First-principles data

a-SiO2 slab with 4.1 surface OH per nm², reaction O-H* + HfCl4 → O-HfCl3* + HCl at a full inhibitor layer of butanoic acid (bound by nPrCOOH + OH* → C4H7O2* + H2O; 3.4 per nm²), simulation cell cross-section 1.45 nm²; optB88-vdW//r2SCAN+rVV10 (remark: not checked against measurements; from a constrained structure, not a true saddle; one patch of a glass that a learned potential made; the slab has a lower form); transition-state energy (relative to the separated reactants) 0.36 eV; activation barrier (from the adsorbed state) 2.03 eV; shift of the transition-state energy by the inhibitor (inhibited less uninhibited surface, each at its best site) 1.05 eV
Si(100) (2×1) reconstructed surface with every dimer atom capped by one H, reaction Si-H* + Ge2H6 → Si-GeH2(GeH3)* + H2, simulation cell cross-section 1.18 nm²; ωB97M-V//r2SCAN+rVV10 (remark: not checked against measurements); reaction energy (from the separated reactants to the separated products, with the product in its lowest form found) -0.44 eV